amorphous InGaZnO4, O atom (neighbours Ga at 1.93 Å (which has 5 O), Zn at 1.95 Å (4 O), In at 2.13 Å (6 O), Zn at 2.27 Å (5 O); 2.52 Å from the defect) at interstitial H (charge 0; as H on metal; nearest metals Zn at 1.8 Å, Ga at 2.5 Å, Ga at 2.6 Å, Ga at 2.8 Å and Zn at 2.9 Å) / LAK on r2SCAN geometries (remark: a learned potential made the glass; the structure isn't a minimum in HSE06; this form is never the stable one in HSE06) / A_iso(¹⁷O): -35.3 MHz / principal value of A(¹⁷O) with the smallest magnitude: -21.7 MHz / principal ¹⁷O hyperfine coupling constant of intermediate magnitude: -22.4 MHz / oxygen-17 principal hyperfine parameter A of largest magnitude: -61.9 MHz